First-principles data

reactant complex of the gas-phase abstraction Ru(cymene)(chd) + CH3 → Ru(cyclo[CH2CHCHCHCHCH])(cymene) + CH4, doublet; chd: 1,3-cyclohexadiene, cymene: p-cymene | r²SCAN-D4//ωB97X-D3(BJ) (remark: not checked against measurements) | relative enthalpy ΔH at 298 K (isolated reactants taken as zero): -4.0 kJ mol⁻¹
clean InAs(110) surface, reaction NH3(g) → NH2* + H* (dissociative adsorption; NH2 goes to the In atom and H to the As atom) at two bonded surface atoms (bare In and bare As), in-plane supercell area 1.57 nm² | transition-state theory on rev-vdW-DF2//r²SCAN+rVV10 (remark: r2SCAN+rVV10 missed its lab check on barriers) | log10 of the rate in s⁻¹ per unoccupied site for gas-phase reactant at 1 Torr crossing the barrier at 400 °C: -4.0 | log10 of the rate in s⁻¹ per unoccupied site for gas-phase reactant at 1 Torr crossing the barrier at 550 °C: -2.7 | log10 of the rate in s⁻¹ per unoccupied site for gas-phase reactant at 1 Torr crossing the barrier at 700 °C: -1.7 | log k (base 10, s⁻¹) referenced to the adsorbed state, T = 400 °C: -0.6 | log k (base 10, s⁻¹) referenced to the adsorbed state, T = 550 °C: 1.9 | log k (base 10, s⁻¹) referenced to the adsorbed state, T = 700 °C: 3.7
gaseous Zn(MeCp)2, name: bis(methylcyclopentadienyl)zinc | G0W0@ωB97X-D3(BJ)//ωB97X-D3(BJ) (remark: not checked against measurements) | binding energy of the occupied level numbered 14 from the HOMO, degenerate sets counted once: 14.8 eV | binding energy of the occupied level numbered 15 from the HOMO, degenerate sets counted once: 16.0 eV | binding energy of the occupied level numbered 16 from the HOMO, degenerate sets counted once: 16.0 eV | binding energy of the occupied level numbered 17 from the HOMO, degenerate sets counted once: 16.4 eV | binding energy of the occupied level numbered 18 from the HOMO, degenerate sets counted once: 16.4 eV | binding energy of the occupied level numbered 19 from the HOMO, degenerate sets counted once: 16.5 eV
gas-phase formation of Ti(CH3O)3F and HF from Ti(CH3O)2F2 and CH3OH by protonolysis | ωB97M-V//ωB97X-D3(BJ) (remark: this method missed its lab check on transition metals' reaction enthalpies) | ΔH_rxn at 298 K: 39.2 kJ mol⁻¹ | Gibbs free energy of reaction at 100 °C and 1 bar: 51.0 kJ mol⁻¹ | Gibbs free energy of reaction at 200 °C and 1 bar: 54.4 kJ mol⁻¹ | Gibbs free energy of reaction at 300 °C and 1 bar: 57.8 kJ mol⁻¹ | Gibbs free energy of reaction at 400 °C and 1 bar: 61.1 kJ mol⁻¹
α-cristobalite SiO2(101) with 4.9 single silanols per nm², reaction O-TaCl4* + AlHMe2 → O-TaHCl3* + AlMe2Cl (ligand swap with a co-reactant; following O-H* + TaCl5 → O-TaCl4* + HCl; the grafted Ta is bonded to one O and one OH of the surface), 1.63 nm² cell | r²SCAN+rVV10 (remark: not checked against measurements) | reaction energy from separated reactants to separated products: -0.36 eV | reaction energy for the lowest-energy site found, between separated reactants and separated products: -0.44 eV | reaction energy ΔE, separated reactants → adsorbed products (before desorption): -1.64 eV | desorption energy of the gaseous product: 1.28 eV
a-InGaO (In:Ga = 1:1), O atom (bonded to 2 In and 1 Ga at 1.83 to 2.21 Å), quenched sample no. 8, free of defects | r²SCAN (remark: such values missed their lab check; a learned potential made the glass) | nuclear quadrupole coupling constant C_Q of ¹⁷O: 4.49 MHz | quadrupole asymmetry parameter η: 0.12
elementary step Al(CH3)3* → Al(CH3)2* + CH3* over the Al termination of Al3Ta(110) in the presence of preadsorbed iodine (5.7 atoms/nm²), slab cell with a surface area of 1.4 nm² | harmonic transition-state theory on rev-vdW-DF2 (remark: this method missed its lab check on clean surfaces' barriers; the layer rearranges into a higher form than its reference, and a lower one may exist; it may split as it lands; only an estimate, as no saddle converged) | log10(k_1/s⁻¹), forward step, T = 200 °C: 8.6 | log10(k_1/s⁻¹), forward step, T = 300 °C: 9.3 | log10(k_1/s⁻¹), forward step, T = 400 °C: 9.9
uncovered (111) face of platinum, surface Pt atom (bonded to H and 9 Pt; level with the adsorbate-free surface's top heavy atom; one of 4 alike) beside reacted SiH3(NiPr2) (split into C6H14NSi (on Pt) and 3 × H (on Pt)), 0.94 nm⁻² coverage | r²SCAN on r²SCAN+rVV10 geometries (remark: other products may be lower) | Q_Bader of Pt (ground state): -0.04 e | final-state Bader charge of Pt, including the core-hole charge: 0.03 e | spread of the Pt 4f7/2 initial-state shifts across like atoms (highest minus lowest): 0.08 eV
hydroxylated rutile SnO2(110) with 4.7 terminal and 4.7 bridging OH per nm², Ti atom (in Cl3Ti; bonded to 3 Cl, and to 2 O of the surface) of the adsorbed product of the step O-H* + TiCl4 → O-TiCl3* + HCl, 0.78 nm⁻² coverage | PBEsol ΔSCF on r²SCAN+rVV10 geometries (remark: its lab check passed, but had no case like this; its calibration, in a metal, may not carry over; the product may have lower forms; less sure for a transition metal in a compound) | Ti 2p3/2 binding energy (referenced to the vacuum level of the adsorbate-free surface, calibrated to one measured line): 462.31 eV
interstitial H near the Si3N4/Si(001) interface, depth of 0.4 Å in amorphous Si3N4 from interface 1, 1 N neighbor(s) in charge state +1, 1 Si neighbor(s) in charge state -1 | HSE (remark: one site in one model; its depth differs with its charge; this method missed its lab check; includes rebonding) | total mass-weighted displacement, +1/-1: 3.8 amu^½ Å
HfZrO4 (space group Pc), W on Hf's site next to Y on Hf's site, polar orthorhombic phase, Hf and Zr in alternate (001) planes, charge 0, spin 1/2, about C1 symmetry, nucleus: Zr with 7 O at 2.02 to 2.27 Å, 3.41 Å from the atom with the most spin | PBEsol on HSE06 geometries (remark: hardly checked against measurements for such a metal; the isotropic part lacks core polarization) | ⁹¹Zr anisotropic hyperfine coupling constant b (A∥ = a + 2b): -0.86 MHz
ZnO:Ce (P63mc, [Ce] = 1.2×10²¹ cm⁻³, 2.78% of Zn sites), neutral dopants in periodic images, cell of undoped host at r2SCAN, C_s, no SOC | LAK on r²SCAN geometries (remark: not checked against measurements; another form is close in energy, and other methods may prefer it; one dopant per cell can't show mixed charge states) | no. of mobile electrons per dopant atom: 1
a single N adatom on monolayer 1T-PtS2 | r²SCAN+rVV10 (remark: not checked against measurements; the adatom is metastable, as it's lower once it enters or rearranges the surface) | energy of adsorption from the free atom (negative for stable adsorption): -2.171 eV
Ru(0001), with a full layer of H in fcc hollows, Hf atom (in a molecule with no bond to the surface; bonded to 3 N and 5 C) of intact adsorbed HfCp(NMe2)3, coverage 0.99 per nm² | RPBE ΔSCF on r²SCAN+rVV10 geometries (remark: not checked against measurements; at best metastable, as a reacted form is lower; a charge-transfer final state, so the main line may lie higher; less sure for a transition metal in a compound) | core-level Hf 4f7/2 binding-energy shift (relative to Hf bonded to 3 N and 5 C in gaseous HfCp(NMe2)3, after adding the adsorbate-free surface's work function): -0.33 eV
trigonal PtSe2 (platinum diselenide) (space group P-3m1), brittle cleavage parallel to the (0001) crystallographic plane, 1T polytype, split across a 2.70 Å interplanar gap, selenium exposed on both sides | optB88-vdW on rescaled r²SCAN+rVV10 geometries (remark: not checked against measurements) | work of cleavage into two relaxed (1×1) surfaces: 0.398 J/m² | rigid decohesion energy (sum over both surfaces, no relaxation): 0.403 J/m² | ideal cleavage strength (rigid separation, estimated at the r2SCAN+rVV10 peak-stress opening): 1.67 GPa
parallel-stacked AlTe bilayer (GaSe structure) along the AbbA BccB → AbbA CaaC sliding path, sites labeled bottom to top, uppercase for anions and lowercase for cations | optB86b-vdW (remark: the same calculation in r2SCAN+rVV10 missed its lab check; sensitive to the choice of valence shells) | width of a shear domain wall in the Frenkel–Kontorova model: 3.95 nm
gaseous Ru(OH), name: hydroxoruthenium | binary-encounter-Bethe (BEB) theory on G0W0 levels//ωB97X-D3(BJ) (remark: not checked against measurements) | total electron-impact ionization cross section at 50 eV: 9.70 Å² | total electron-impact ionization cross section at 70 eV: 10.1 Å² | total electron-impact ionization cross section at 100 eV: 9.85 Å² | total electron-impact ionization cross section at 200 eV: 8.00 Å² | total electron-impact ionization cross section at 500 eV: 4.82 Å² | total electron-impact ionization cross section at 1000 eV: 2.95 Å²
the reaction RhCp(CO)2* → Rh(CO)2* + (Cp)* on Rh(211) precovered with 7.9 NH per nm², 1.78 nm² cell | harmonic transition-state theory on r²SCAN+rVV10//rev-vdW-DF2 (remark: the same calculation in rev-vdW-DF2 missed its lab check on clean surfaces' barriers; an adsorbate's ring lies on the surface, and has nearly left its metal; the slab's lower magnetic state isn't used; may be too fast, as any rise to the separated fragments isn't counted) | log10(k_1/s⁻¹), forward step, T = 200 °C: -0.4 | log10(k_1/s⁻¹), forward step, T = 300 °C: 1.9 | log10(k_1/s⁻¹), forward step, T = 400 °C: 3.6
sapphire (aluminium oxide), Al-site Zr adjacent to Al-site Ca (Zr_Al–Ca_Al), charge -1, spin 1/2, about C3 symmetry, nucleus: O with 4 Al at 1.83 to 1.99 Å, 4.36 Å from the atom with the most spin, mean of 3 alike | HSE | oxygen-17 hyperfine interaction tensor eigenvalue closest to zero: -1.11 MHz | ¹⁷O principal hyperfine coupling constant (middle by magnitude): -1.15 MHz | principal component of A(¹⁷O) with the largest absolute value: -1.81 MHz | A_iso^core(¹⁷O): 0.06 MHz
[Ru(C5H7O2)(OH)3(H2O)] (solvent: water), octahedral, triplet, ligand bound by 2 carbonyl O; ligand, in any protonation state: acetylacetonate | B3LYP-D4/C-PCM with 12 explicit outer waters | mean Ru–O=C bond length: 2.013 angstrom | d_avg(Ru–OH): 1.959 angstrom | average Ru–OH₂ bond length: 2.057 angstrom | no. of H-bonds donated to outer H₂O: 5 | number of H-bonds accepted from outer-shell waters: 6
the reaction CH3OH* → CH3* + OH* on Ir(111) precovered with 9.7 O per nm², 1.03 nm² cell | RPBE//rev-vdW-DF2 (remark: the layer rearranges into a higher form than its reference, and a lower one may exist; the barrier may be too high, as the path starts above the reactants' lowest state; the search may have missed a lower arrangement of the layer; the reactant is unbound in this method, so this means little) | barrier height from the adsorbed reactant to the transition state: 2.40 eV
hexagonal lanthanum(III) oxide (space group P-3m1), vacancy on the O sublattice adjacent to O-site F (V_O–F_O), charge -3, spin 1, on the O site with 6 La at a mean 2.73 Å and the O site with 4 La at a mean 2.39 Å, about C1 symmetry, nucleus: La with 6 O at 2.41 to 2.94 Å, 3.71 Å from the atom with the most spin | r²SCAN on HSE06 geometries (remark: hardly checked against measurements for such a metal; the ground state is unsure; the orbital term is left out, and may be large; the isotropic part lacks core polarization) | A_iso(¹³⁹La): -14.9 MHz | axial component T of the ¹³⁹La A-tensor (A∥ = a_iso + 2T): -3.21 MHz
monoclinic (P21/c) Hf0.75Zr0.25O2 with Mg on 3.12% of the cation sites and compensating vacancies on 1.56% of the O sites, stress-free, one quasi-random Hf23Zr8MgO63 cell | DFT-LDA (remark: not checked against measurements) | average high-frequency dielectric constant ε_∞: 4.98
amorphous In-Ga-Zn-O (In:Ga:Zn = 2:3:1), O atom (neighbours Zn at 1.95 Å (which has 5 O), In at 2.10 Å (6 O), In at 2.22 Å (5 O), In at 2.35 Å (6 O); 2.48 Å from the defect) at interstitial H (charge -1; as H on metal; nearest metals In at 1.9 Å, In at 2.0 Å, Ga at 3.0 Å, Ga at 3.2 Å and In at 3.4 Å) | LAK on r²SCAN geometries (remark: such values missed their lab check; a learned potential made the glass; the structure isn't a minimum in HSE06; usually not the lowest form at this charge) | nuclear quadrupole coupling constant C_Q of ¹⁷O: -1.35 MHz | quadrupole asymmetry parameter η: 0.30
hydroxylated monoclinic ZrO2(-111), with 4.5 bridging OH per nm², surface O atom (bonded to 3 Zr, and to Si of the adsorbate; 1.1 Å below the adsorbate-free surface's top heavy atom) beside intact adsorbed SiH2(NEt2)2, coverage 0.75 per nm² | PBEsol ΔSCF on r²SCAN+rVV10 geometries (remark: its lab check passed, but had no case like this; a bond of the surface opens) | O 1s binding energy (referenced to the vacuum level of the adsorbate-free surface, calibrated to one measured line): 535.37 eV | ΔBE(O 1s) vs. the substrate peak: 0.54 eV
atomic O adsorbed on Ru/Si-terminated CsCl-type RuSi(110) precovered with 14.4 Si per nm², slab cell with a surface area of 0.97 nm² | r²SCAN+rVV10//rev-vdW-DF2 (remark: the same calculation in rev-vdW-DF2 missed its lab check on clean surfaces) | formation energy referenced to gas-phase H2O and H2: -1.61 eV | shift in adsorption energy vs. the clean surface (positive if weaker): -1.31 eV
cubic Cu (copper) (space group Fm-3m), (100) cleavage through a layer of substitutional La on Cu sites, lanthanum sheet concentration 3.92/nm², equivalent to 1 in every 4 primitive planar cells, neutral supercell, split at an interlayer distance of 1.79 Å and then relaxed, La on the exposed face | r²SCAN | E_vac − E_F (of the face with La): 1.95 eV
m-hafnium dioxide, O-site S adjacent to Hf-site Mg (S_O–Mg_Hf), charge +2, on the O site with 3 Hf at 2.04 to 2.14 Å, atom: S with 2 O at 1.57 to 1.62 Å, 1 Mg at 2.34 Å and 2 Hf at 2.64 to 3.31 Å, part of the defect | HSE06 ΔSCF on r²SCAN geometries (remark: such values missed their lab check, which had only other elements) | S 2p XPS chemical shift vs. S on the O site (q = 0): 5.68 eV
AlH(CH3)2 adsorbed on Al-terminated RuAl(100) precovered with 2.5 acac per nm², 1.61 nm² cell, acac: acetylacetonate | rev-vdW-DF2 (remark: this method missed its lab check on clean surfaces; the clean surface's cell may differ in width) | shift in adsorption energy vs. the clean surface (positive if weaker): 0.47 eV
regular O atom (as a self-trapping site) near the interface of amorphous HfO2 on amorphous In3GaZn2O8, 4.3 Å into the amorphous In3GaZn2O8 from interface 2, at a site bonded to 3 In, Fermi level at the VBM of amorphous In3GaZn2O8 | r²SCAN (remark: one site in one model; not checked against measurements) | formation energy from the neutral site as built, charge 0: 0.00 eV
the reaction SiHCl3* → SiCl3* + H* on Co/Si-terminated CoSi(100) precovered with 3.4 CO per nm², 1.17 nm² cell | optB88-vdW//rev-vdW-DF2 (remark: the same calculation in rev-vdW-DF2 missed its lab check on clean surfaces' barriers; an adsorbed state may be short-lived; an earlier saddle may be higher) | barrier height from the adsorbed reactant to the transition state: 0.61 eV
4H-SiC (space group P63mc), Be on Si's site next to interstitial H, 4H polytype, charge 0, spin 1/2, on the quasi-cubic site of Si, about C1 symmetry, nucleus: C with 3 Si at 1.86 to 1.87 Å and 1 Be at 1.93 Å, with the most spin | r²SCAN on HSE06 geometries | net unpaired spin inside the atomic Voronoi polyhedron: 0.210 electrons